Simulation summary

crystal  space group  system  functional  remark  result
NiCd  Pnma  -  r2SCAN  without LO-TO splitting  highest phonon wavenumber at q = 0 (without LO–TO splitting) 212 1/cm
Ga2NAs  R3m  at 6 GPa  PBEsol  doubtful: two programs disagree under PBEsol  ρ_0 × λ (∥ c) 77.61 10⁻¹⁶ Ω m²